DFT results

Formula & Symmetry & Functional & B0 [GPa] \\
\hline
Be4CdSSe4 & Imm2 & PET-OMAD-S (machine-learned potential) & 71 \\
Y3ScAs3S & Amm2 & PBEsol & 88 \\
LiMgCuSn & F-43m & HSE06 & 60 \\
Al5P4Sb & I-4m2 & PBEsol & 79 \\
Be2Zn2TeSe3 & C2 & PBEsol & 67 \\
MgCdZn2Te2S2 & Cm & PBEsol & 53 \\
AgCuZnTiSe4 & I-4 & PET-OMat-S (machine-learned potential) & 56 \\
Ba2CaAl & P4mm & MACE-MPA-0 (machine-learned potential) & 15 \\
SrMgCd2Zn2 & P-3m1 & PET-OMAD-S (machine-learned potential) & 44 \\
LuZnPO & R-3m & PBEsol & 114 \\
BaSrNi2Si2 & P4mm & MACE-MPA-0 (machine-learned potential) & 24 \\
NaInSTe & Cc & PBEsol & 23 \\